When a nearest-neighbor Ba_Hf–Liᵢ pair in monoclinic hafnium oxide is calculated with PBE0, the metastable acceptor ionization energy (-/0) is 1.72 eV.